Simulation summary

crystal  space group  system  theory  remark  highest-frequency Γ mode without LO–TO splitting [cm⁻¹]
WS2  -  freestanding sheet, +2% biaxial strain in its plane  Stillinger-Weber (force field)  without LO-TO splitting  487
orthorhombic SnZr2Pb3O9  Amm2  -  SevenNet-l3i5 (machine-learned potential)  without LO-TO splitting  711
trigonal ordered In0.5Al0.5Sb  P3m1  -  PET-OMAD-S+D3(BJ) (machine-learned potential)  without LO-TO splitting  308
rhombohedral ordered Ga0.5In0.5N  R3m  -  PET-OMat-S (machine-learned potential)  without LO-TO splitting  621
rhombohedral ordered CdS0.5Se0.5  R3m  +1.5% biaxial strain in the (0001) plane, other dimensions held  Stillinger-Weber (force field)  without LO-TO splitting  354
cubic AuAgPd2  Fm-3m  -  PET-OMat-S (machine-learned potential)  without LO-TO splitting  169
trigonal AlInScN3  P3m1  +0.5% biaxial strain in the (0001) plane  DFT (PBEsol)  without LO-TO splitting  656
trigonal Zn3Pb3S5Te  P3m1  -  PET-OMAD-S (machine-learned potential)  without LO-TO splitting  313